DFT results

CdTe (F-43m) with Na replacing 1.56% of the Cd atoms (2.3×10²⁰ cm⁻³), periodic array of neutral dopants, at the undoped r2SCAN+rVV10 lattice, no spin-orbit coupling by TASK on r2SCAN geometries (remark: not checked against measurements) => p/NA 1
InAlP₂:Be (P-4m2, [Be] = 6.8×10²⁰ cm⁻³, 6.25% of Al sites), ordered alloy, periodic array of neutral dopants, at the undoped r2SCAN lattice, no spin-orbit coupling by DFT-r2SCAN (remark: not checked against measurements) => p/NA 1
BAs (F-43m) with 6.25% of the B atoms replaced by Mg (2.3×10²¹ cm⁻³), periodic array of neutral dopants, at the undoped r2SCAN lattice, no spin-orbit coupling by HSE06 on r2SCAN geometries (remark: not checked against measurements) => p/NA 1, calculated energy gap of the pure host crystal 1.820 eV
crystalline silicon (Fd-3m) with 3.9×10²⁰ cm⁻³ of beryllium impurities occupying 0.781% of the lattice sites, periodic array of neutral dopants, at the undoped r2SCAN lattice, no spin-orbit coupling by LAK on r2SCAN geometries (remark: not checked against measurements) => p/NA 2
Sb-substituted 2H-MoS₂ (P63/mmc, 1% of S replaced, N_Sb = 3.7×10²⁰ cm⁻³), bulk layered crystal, periodic array of neutral dopants, at the undoped r2SCAN+rVV10 lattice, no spin-orbit coupling by r2SCAN on r2SCAN+rVV10 geometries (remark: not checked against measurements) => p/NA 1
BAs (F-43m) with 3.12% of the B atoms replaced by Cd (1.1×10²¹ cm⁻³), periodic array of neutral dopants, at the undoped r2SCAN lattice, no spin-orbit coupling by DFT-r2SCAN (remark: not checked against measurements; one dopant per cell can't show mixed charge states) => p/NA 1
Nb-substituted 2H-MoTe₂ (P63/mmc, 2% of Mo replaced, N_Nb = 2.6×10²⁰ cm⁻³), bulk layered crystal, periodic array of neutral dopants, at the undoped r2SCAN+rVV10 lattice, no spin-orbit coupling by LAK on r2SCAN+rVV10 geometries (remark: not checked against measurements) => p/NA 1
GaSb (F-43m) with Mg replacing 3.12% of the Ga atoms (5.5×10²⁰ cm⁻³), periodic array of neutral dopants, at the undoped r2SCAN+rVV10 lattice, no spin-orbit coupling by TASK on r2SCAN geometries (remark: not checked against measurements) => p/NA 1